DFT results

compound	space group	method	result
BiLiGe2O6	P4/mmm	HSE03	calculated E_g (direct) 3.145 eV
Al4PbBaTe8	P422	DFT-PBE	lattice parameter a 8.461 angstrom; lattice parameter c 6.751 angstrom; calculated density 5.061 g/cc; average nearest-neighbor distance 2.782 angstrom; distance from aluminum to the closest atom in its first coordination shell 2.651 angstrom; maximum first-shell Al–neighbour separation r_max 2.665 angstrom